Calculated properties

When a cadmium substitutional on chromium in A15 trichromium silicide (substituted fraction x = 1/24) is calculated with rMS-RPBEl (remark: doubtful: it includes the strain energy of another functional's geometry), the substitution energy is 3.98 eV. When a lead substitutional on aluminum in AlCrZnS<sub>4</sub> [#74] (substituted fraction x = 1/4) is calculated with MACE-MPA-0 (machine-learned potential), the substitution energy is 3.05 eV. When a rhodium substitutional on cadmium in CdCu<sub>2</sub>GeTe<sub>4</sub> [#121] (substituted fraction x = 1/4) is calculated with r²SCAN+D3(BJ)-ATM, the substitution energy is 1.17 eV. When a zinc substitutional on indium in InAu<sub>2</sub>Pd [#119] (substituted fraction x = 1/8) is calculated with r²SCAN+SOC, the substitution energy is 0.15 eV. We ran PET-OMat-S (machine-learned potential) on a nitrogen substitutional on carbon in discandium carbide [#164] (substituted fraction x = 1/9) and found that its substitution energy is -2.53 eV. When a zinc substitutional on iridium in Al<sub>2</sub>PtCo<sub>2</sub>IrMn<sub>2</sub> [#115] (substituted fraction x = 1/4) is calculated with r2SCAN (remark: doubtful: it includes the strain energy of another functional's geometry), the substitution energy is 1.69 eV. When a barium substitutional on strontium in TiSr<sub>6</sub>O<sub>8</sub> [#225] (substituted fraction x = 1/12) is calculated with r2SCAN, the substitution energy is 0.74 eV. When a calcium substitutional on titanium in AlTi<sub>2</sub>C MAX phase (substituted fraction x = 1/16) is calculated with HSE06, the substitution energy is 3.83 eV.